Calculated properties

| formula | space group | theory | energy cost of exfoliation per unit area (ΔE_exf) [meV/Å^2] |
|---|---|---|---|
| trigonal CaCl2 | P-3m1, no. 164 | vdW-DF3-opt2 | 10.7 |